| crystal | symmetry | theory | result |
|---|---|---|---|
| Zr4Au3 | I4/mmm | r2SCAN | n(Zr 4d) per atom summed over filled states 3.1; occupied Zr 4d band center relative to the Fermi level -1.84 eV; n(Au 5d) per atom summed over filled states 9.5; occupied Au 5d band center relative to the Fermi level -5.24 eV |
| Nb3Si2 | #127 | r2SCAN | n(Nb 4d) per atom summed over filled states 4.4; occupied Nb 4d band center relative to the Fermi level -2.78 eV; n(Si 3p) per atom summed over filled states 2.8; occupied Si 3p band center relative to the Fermi level -4.18 eV |
| AlGa3Ir2Ca2 | #8 | r2SCAN | n(Ir 5d) per atom summed over filled states 8.3; occupied Ir 5d band center relative to the Fermi level -2.73 eV; n(Ga 4s) per atom summed over filled states 1.2; occupied Ga 4s band center relative to the Fermi level -6.55 eV; n(Ga 4p) per atom summed over filled states 2.3; occupied Ga 4p band center relative to the Fermi level -3.05 eV |
| TiFeF6 | #2 | r²SCAN+U | n(Fe 3d) per atom summed over filled states 6.1; occupied Fe 3d band center relative to the valence band maximum -3.37 eV; n(Ti 3d) per atom summed over filled states 1.7; occupied Ti 3d band center relative to the valence band maximum -6.45 eV; n(F 2p) per atom summed over filled states 5.6; occupied F 2p band center relative to the valence band maximum -5.38 eV |
| SiO2 | #82 | r2SCAN | n(Si 3p) per atom summed over filled states 0.9; occupied Si 3p band center relative to the valence band maximum -4.45 eV; n(O 2p) per atom summed over filled states 5.2; occupied O 2p band center relative to the valence band maximum -2.58 eV |
| Sc4SiTe3 | #13 | r2SCAN | n(Te 5p) per atom summed over filled states 4.7; occupied Te 5p band center relative to the Fermi level -4.09 eV |
| SnIn3Zn4Sr2 | #115 | r2SCAN | n(Sn 5s) per atom summed over filled states 1.6; occupied Sn 5s band center relative to the Fermi level -7.32 eV; n(Sn 5p) per atom summed over filled states 3.3; occupied Sn 5p band center relative to the Fermi level -2.93 eV |
| Y3Ni4In7 | C2/m | r2SCAN | n(Y 4d) per atom summed over filled states 2.1; occupied Y 4d band center relative to the Fermi level -2.19 eV; n(Ni 3d) per atom summed over filled states 8.9; occupied Ni 3d band center relative to the Fermi level -1.61 eV; n(In 5s) per atom summed over filled states 1.1; occupied In 5s band center relative to the Fermi level -5.99 eV |